Simulation summary

We ran MS2 on zincblende Si₀.₅Ge₀.₅ in F-43m and found that its theoretical band gap is 0.96 eV. Measurements on Si0.5Ge0.5 (alloy, amorphous) find an optical gap of 1.43 eV (film, hydrogenated a-Si,Ge:H, about 50 at.% Ge, magnetron sputtered, Tauc plot).
We ran HSE06 on monoclinic MgV₂O₆ in C2/m and found that its theoretical band gap is 4.26 eV.
When rhombohedral Al₆WO₁₂ in R-3 is calculated with vdW-DF-cx, the theoretical band gap is 3.15 eV.
When tetragonal TaZrCrRu in P4mm is calculated with WC, the theoretical band gap is 0.00 eV.
When trigonal GeSi₂ in P-3m1 is calculated with HSE06, the theoretical band gap is 1.11 eV.
We ran AK13 on alpha-SeO₂ and found that its theoretical band gap is 4.10 eV.
We ran HSE06 on monoclinic Cu₂NiSiO₄ in P2/m (uniaxial strain ∥ [001]: +1.6%) and found that its theoretical band gap is 2.87 eV.
When rhombohedral Zr₂CO in R3m (using the Ti₂CO cell parameters) is calculated with PBEsol, the theoretical band gap is 0.00 eV.
We ran HISS+SOC on RuPtCuAl3 in Amm2 and found that its theoretical band gap is 0.00 eV.
We ran r2SCAN on Mn2PtGe in P4/mmm (-3.6% uniaxial strain along [100]) and found that its theoretical band gap is 0.00 eV.
We ran AM05 on infinite-layer SrCuO₂ (uniaxial strain ∥ [110]: +1.2%) and found that its theoretical band gap is 0.00 eV. In the lab, unstrained SrCuO2 (phase not stated) shows an optical gap of 1.8 eV.
When rhombohedral RbOsF₆ in R-3 (using the KOsF₆ cell parameters) is calculated with evGW0@r2SCAN, the theoretical band gap is 6.37 eV.
When monoclinic RbLiCd₃O₄ in Cm (+1% [010] uniaxial strain, lateral dimensions fixed) is calculated with HSE06, the theoretical band gap is 2.07 eV.
When monoclinic Zr₃S₄Se₂ in Cm is calculated with optB88-vdW, the theoretical band gap is 0.71 eV.
We ran B3LYP on monoclinic Cs₂Al₂As₂S in C2/m (P = 4 GPa) and found that its theoretical band gap is 2.87 eV.
We ran HISS on monoclinic Cd₃Zn₂STe₄ in Cm and found that its theoretical band gap is 1.99 eV.